{"compound": "Mg2Be4Se3Te3", "space_group": "P3m1", "system": "using the Cd2Be4Se3Te3 cell parameters", "method": "DFT (LDA)", "CBM effective mass [m₀]": 0.22}
{"compound": "Sn2BiNbO6", "space_group": "R3", "system": "uniaxial ε_[11-20] = +4.5%, ε⊥ = 0", "method": "rev-vdW-DF2", "remark": "doubtful", "CBM effective mass [m₀]": 1.49}
{"compound": "Be2Zn5S7", "space_group": "R3m", "system": "(0001)-plane biaxial strain: +1%", "method": "PBEsol+D4", "CBM effective mass [m₀]": 0.24}
{"compound": "SnS2", "system": "2D slab", "method": "MS2", "CBM effective mass [m₀]": 0.39}
{"compound": "Pb5STe4", "space_group": "R-3m", "system": "(11-20)-plane biaxial strain: +0.75%", "method": "DFT-PBEsol", "CBM effective mass [m₀]": 0.13}
{"compound": "RbAlSe2O8", "space_group": "P-3m1", "system": "at p = 12 GPa", "method": "PBEsol+D3", "CBM effective mass [m₀]": 0.50}
{"compound": "Cs2InCrBr6", "space_group": "Fm-3m", "method": "DFT-r2SCAN", "remark": "not the ground state", "CBM effective mass [m₀]": 0.47}
{"compound": "C14H22CuN4", "space_group": "P-1", "system": "at p = 0.5 GPa", "method": "HSE06+D3(BJ)", "remark": "doubtful: the cell isn't fully relaxed", "CBM effective mass [m₀]": 4.40}
{"compound": "MnAlSi", "space_group": "Pnma", "method": "HSEsol", "CBM effective mass [m₀]": 0.87}
{"compound": "β-NaFeO2-type ZnGeN2", "system": "uniaxial ε_[001] = +2%, ε⊥ = 0", "method": "PBEsol+D3(BJ)", "CBM effective mass [m₀]": 0.17}
{"compound": "Ag2MgSnS4", "space_group": "I-42m", "method": "DFT-r2SCAN", "CBM effective mass [m₀]": 0.20}
{"compound": "MnC18N5H16O4", "space_group": "P-1", "system": "+4.5% uniaxial strain along [001], other dimensions held", "method": "DFT-HSE06", "CBM effective mass [m₀]": 2.75}